DFT results

BaGaN (space group P4/nmm, tetragonal) by r²SCAN, for the best-conducting or the mean polarisation => threshold energy for interband transitions to give ε″ = 1 (most conductive or averaged polarisation) 0.76 eV, lowest plasmon energy (best-conducting or mean polarization) 0.63 eV
MgCu2-type BaPd2 by r²SCAN, for the best-conducting or the mean polarisation => threshold energy for interband transitions to give ε″ = 1 (most conductive or averaged polarisation) 0.31 eV
Ba2MoO4 (space group I4/mmm, tetragonal) by r²SCAN, for the best-conducting or the mean polarisation => threshold energy for interband transitions to give ε″ = 1 (most conductive or averaged polarisation) 1.23 eV, lowest plasmon energy (best-conducting or mean polarization) 0.95 eV
CaTi3N4 (space group P63/mmc, hexagonal) by r²SCAN, for the best-conducting or the mean polarisation => threshold energy for interband transitions to give ε″ = 1 (most conductive or averaged polarisation) 0.42 eV
CaLaC4 (space group I41/amd, tetragonal) by r²SCAN, for the best-conducting or the mean polarisation => threshold energy for interband transitions to give ε″ = 1 (most conductive or averaged polarisation) 0.51 eV, lowest plasmon energy (best-conducting or mean polarization) 1.99 eV
Ca5Ir3O12 (space group P-62m, hexagonal) by r²SCAN, for the best-conducting or the mean polarisation => threshold energy for interband transitions to give ε″ = 1 (most conductive or averaged polarisation) 1.00 eV
TlCdO2 (space group P4/mmm, tetragonal) by r²SCAN, for the best-conducting or the mean polarisation => threshold energy for interband transitions to give ε″ = 1 (most conductive or averaged polarisation) 1.43 eV, lowest plasmon energy (best-conducting or mean polarization) 1.45 eV
Sr3LaGe4O12 (space group Im-3m, cubic) by r²SCAN, for the best-conducting or the mean polarisation => threshold energy for interband transitions to give ε″ = 1 (most conductive or averaged polarisation) 5.18 eV, lowest plasmon energy (best-conducting or mean polarization) 1.67 eV
zirconium nitride (space group P63/mmc, hexagonal) by r²SCAN+rVV10, for the best-conducting or the mean polarisation => threshold energy for interband transitions to give ε″ = 1 (most conductive or averaged polarisation) 2.02 eV
K2MgSb (space group P4/nmm, tetragonal) by r²SCAN, for the best-conducting or the mean polarisation => threshold energy for interband transitions to give ε″ = 1 (most conductive or averaged polarisation) 1.60 eV, lowest plasmon energy (best-conducting or mean polarization) 1.07 eV
CaGaN (space group P4/nmm, tetragonal) by r²SCAN, for the best-conducting or the mean polarisation => threshold energy for interband transitions to give ε″ = 1 (most conductive or averaged polarisation) 0.51 eV
Ba4CaSb3O12 (space group Im-3m, cubic) by r²SCAN, for the best-conducting or the mean polarisation => threshold energy for interband transitions to give ε″ = 1 (most conductive or averaged polarisation) 4.09 eV, lowest plasmon energy (best-conducting or mean polarization) 1.01 eV
K2HfTe2Cl (space group P63/mmc, hexagonal) by r²SCAN+rVV10, for the best-conducting or the mean polarisation => threshold energy for interband transitions to give ε″ = 1 (most conductive or averaged polarisation) 0.84 eV
Bi2Te3-type indium(III) telluride by r²SCAN, for the best-conducting or the mean polarisation => threshold energy for interband transitions to give ε″ = 1 (most conductive or averaged polarisation) 0.30 eV